r2SCAN+rVV10 run on Pt_6 cluster adsorbed on Pt(111), most stable structure that is 3D or stands on the surface (remark: the program warned about an electronic state) finished: r_min(Pt-Pt) within the cluster = 2.52 Å, nearest-neighbor distance to a surface Pt atom = 2.56 Å, Σq_Bader over the cluster atoms = -0.10 e, total Hirshfeld spin moment of the cluster = 0.0 μB, E_adh (vs. isolated cluster at its as-adsorbed geometry, positive if bound) = 13.26 eV
r2SCAN+rVV10 run on bare α-quartz SiO2(0001), closed by siloxane bridges, gain peak (mostly the symmetric C-H stretch of CH3 bonded to C) in the infrared difference spectrum (after less before, reacting groups only, field normal to the surface, 20 cm-1 line width) of the step Hf(NEtMe)4 → Hf(NEtMe)3* + NEtMe*, lateral cell size 1.4 nm² (remark: such values missed their lab check in r2SCAN+rVV10; the product may have lower forms) finished: harmonic vibrational wavenumber ν̃ = 3014 cm^-1
PBE0-D3(BJ)//ωB97X-D3(BJ) run on the gas-phase dissociative electron attachment e⁻ + Si(iBu)F3 → SiF3⁻ + iBu (remark: not checked against measurements) finished: thermodynamic energy threshold E_thr at 0 K = 1.77 eV
r2SCAN+rVV10 run on Si(nPr)(OMe)3 adsorbed on Si(100)-(2×1), with one H on each dimer atom, adsorbed without dissociation, 0.42/nm² finished: distortion energy of the surface on adsorption = 0.01 eV, energy cost of distorting the adsorbate from its free geometry to its adsorbed geometry = 0.02 eV, interaction energy of adsorbate and substrate frozen in their adsorbed geometries = -0.50 eV, nonlocal correlation contribution to the adsorption energy (dispersion) = -0.39 eV
optB88-vdW//rev-vdW-DF2 run on the reaction 3 Mo(PF3)6(g) + SiCl4(g) + 2 H2(g) → Mo3Si(s) + 18 PF3(g) + 4 HCl(g) (remark: this method missed its lab check, putting depositions too far uphill) finished: electronic energy change of the reaction, ΔE = 11.53 eV, reaction free energy at 200 °C with each gas at 1 bar = -2.43 eV, reaction free energy at 300 °C with each gas at 1 bar = -5.08 eV, reaction free energy at 400 °C with each gas at 1 bar = -7.66 eV
HISS run on Ge dangling bond with three Ge back-bonds in the near-interface region of Ge(001) covered by GeO2, 1.5 Å into the Ge from interface 2, total charge +1, reaction: Ge-H + H on an anion → bare Ge + H2 (remark: one path at one site in one model; not checked against measurements) finished: transition-state energy relative to the isolated neutral dangling bond, gas-phase H2 and a hole at the Ge valence-band maximum = 0.68 eV
DFT-r2SCAN run on amorphous Ga-Zn oxide (Ga:Zn = 1:1), O atom (neighbours Ga at 1.84 Å (which has 3 O), Ga at 1.87 Å (4 O), Zn at 1.94 Å (3 O); 2.91 Å from the defect) at an O vacancy (charge +1; the missing O was bonded to 2 Ga and 2 Zn; nearest metals Ga at 1.9 Å, Zn at 1.9 Å, Zn at 2.5 Å, Zn at 3.0 Å and Ga at 3.1 Å) (remark: a learned potential made the glass; this form is never the stable one in HSE06) finished: s-channel spin population in the atom's projector augmented-wave sphere = 0.010 electrons, np↑ − np↓ within the atomic PAW sphere = 0.040 electrons
rev-vdW-DF2//r2SCAN+rVV10 run on bare Mo(110), reaction [C4H9S]* + InMe3 → Me* + [C4H9S]InMe2 (InMe3 = trimethylindium) at a full inhibitor layer of butanethiol (bound by BuSH → C4H9S* + ½ H2; 5.9 per nm²), 1.54 nm² cell (remark: not checked against measurements; from a constrained structure, not a true saddle; the top may be a constrained point on the way into the layer) finished: transition-state energy referenced to the reactants at infinite separation = 2.72 eV
r2SCAN+rVV10 run on borophosphosilicate glass with three B and two P to 14 Si (modelled as Si28B6P4O75), reaction B-O + H2 → B-H + H-O of one molecule with one B-O bond, lowest found in a search over such bonds (remark: barely checked against measurements; the glass is a bond-switching model; probably about 0.2 eV too low, to judge by coupled cluster on molecules; the attacked bond doesn't fully break) finished: transition-state energy relative to the gas-phase molecule and pristine glass = 0.85 eV
RPBE//rev-vdW-DF2 run on elementary step BHOC(CH3)(CHC(CH3)(O))(ads) → acac(ads) + BH(ads) on the Ir(211) surface, acac: acetylacetonate finished: Ea from the adsorbed reactant = 0.86 eV
LDA on r2SCAN+rVV10 geometries run on substrate-free HfO2 film with a thickness of 8 cation layers, cut parallel to the (011) plane of the polar Pca21 crystal, c-axis polarization, substitution of 2 F for one O on both sides of the slab (3 per side, cell area 37 Å²) (remark: not checked against measurements; includes the effect of the field from its faces' net charge) finished: slab excess energy over the bulk crystal and isolated HF and H2O at 0 K, divided by the combined area of both faces = -0.718 J/m², ΔE vs. bulk m-phase (P21/c) and free HF and H2O at 0 K = -159.6 meV per cation
LAK on r2SCAN geometries run on a-In–Ga–Zn–O with cation ratio In:Ga:Zn = 1:3:2, Ga atom (bonded to 4 O; to 5 O without the defect; 2.42 Å from the defect) at an O vacancy holding one H (charge -1; as H on metal; the missing O was bonded to 1 In and 3 Ga; nearest metals Ga at 1.8 Å, Ga at 2.2 Å, In at 2.2 Å, Ga at 2.4 Å and Ga at 3.0 Å) (remark: such values missed their lab check; a learned potential made the glass; metals trap two of the electrons, and in HSE06 such forms are almost never as stable as charge +1; includes a lasting rearrangement of the glass; the sign means little, as η is near 1) finished: ⁷¹Ga NMR quadrupolar coupling parameter C_Q = 14.2 MHz